Computed values

1. polar o-phase (Pca21) Hf0.5Zr0.5O2 (111) film with 8 layers of metal ions and vacuum on both sides, P ∥ c, alt. Hf/Zr planes, O swapped for 2 F on both sides, 4× per side per 45 Å²: r²SCAN+rVV10 (remark: not checked against measurements; includes the effect of the field from its faces' net charge) excess energy normalised to surface area, averaged over both sides, taking the crystal and free HF and H2O at 0 K as zero -0.859 J m⁻², relative energy ΔE with the bulk m-phase (P21/c) and isolated HF and H2O at 0 K as reference states -113.4 meV per cation
2. polar o-phase (Pca21) ZrO2 (001) film with 2 layers of metal ions and vacuum on both sides, c as the polar axis, 1 O²⁻ taken from the negative surface and placed on the positive one per 1×2 cell of area 53 Å², polarity that of the as-cut slab: PBEsol on r²SCAN+rVV10 geometries (remark: not checked against measurements; the film left that phase as it relaxed, and what it became depends on the search) surface excess energy per unit area relative to the parent crystal, averaged over both sides 1.070 J m⁻², total energy relative to the bulk m-phase (P21/c) 943.9 meV per cation, vacuum level on the side the polarization points toward minus that on the opposite side 0.00 eV